Calculated properties

[PBEsol] D022 tantalum trialuminide (I4/mmm, No. 139), nickel-on-tantalum substitution (Ni_Ta), sublattice concentration 1/9: ΔE_sub = 0.9 eV
[PBEsol+D3] LiSnAs (R-3m, No. 166), neutral tin vacancy (V_Sn), pure-element reservoirs, 24-atom supercell (remark: doubtful: it includes the strain energy of another functional's geometry): formation energy = 1.9 eV
[r²SCANh] La2GeMoO8 (I-4, No. 82): calculated maximum bandgap in the neighbourhood of the Fermi energy = 3.671 eV, calculated HOMO-LUMO gap = 3.671 eV
[r²SCAN] HfGe3Si2N8 (C2/m, No. 12), neutral hafnium antisite on the silicon site (Hf_Si), 28 atoms per supercell: mean outward NN displacement Δr around the defect = 0.163 Å, displacement d_max of the most displaced host atom = 0.184 Å
[HSE06] GdCoBC (Cc, No. 9): largest on-site spin moment = 7.024 Bohr magnetons
[r²SCAN] MgCuSb (P6_3mc, No. 186): heat of formation = -0.3 eV per atom
[r²SCAN] HfTi4C2N3 (I4mm, No. 107): density of electronic states g(E) within roughly 0.2 eV on either side of the Fermi level = 0.335 states/eV per atom
[r²SCAN] Cs2TaBr6 (0001) surface (P-3m1, No. 164), d_slab = 12.5 Å: surface energy σ = 0.1 J m-2
[r²SCAN] InGaAl8As8Sb2 (C2, No. 5): atomic volume = 25 Å³/atom
[PET-OMat-S (machine-learned potential)] LaNbMnGe2 (I-4m2, No. 119): minimum optical phonon frequency ω_min at the Γ point (imaginary modes negative) = 99.59 cm-1
[HSEsol] MgHfO3 (R-3), (10-11) surface, 4.4 Å film: electron affinity χ = 1.2 eV
[r²SCAN] 2H-tantalum disulfide (P6_3/mmc, No. 194), antimony-on-sulfur substitution (Sb_S), sublattice concentration 1/16 (remark: doubtful: it includes the strain energy of another functional's geometry): ΔE_sub = 2.6 eV
[PBEsol] InGa2Al3P6 (P3m1, No. 156), neutral indium vacancy (V_In), 48 atoms per supercell: largest on-site spin moment = 0.309 Bohr magnetons
[PBEsol+DMFT] L12 TiPd3 (Pm-3m), Ga substituting for Ti, 1 in 8: largest local d moment surviving at long times in the paramagnet = 0.113 Bohr magnetons, max. d-shell μ_inst = 1.598 Bohr magnetons
[optB88-vdW] Ba2Sr2PBr5 (Immm, No. 71) (remark: doubtful): hole conductivity effective mass (directional harmonic mean) = 0.915 m0
[HSE06] wurtzite-stannite MgCu2SiSe4, platinum-on-silicon substitution (Pt_Si), sublattice concentration 1/4: ΔE_sub = 2.7 eV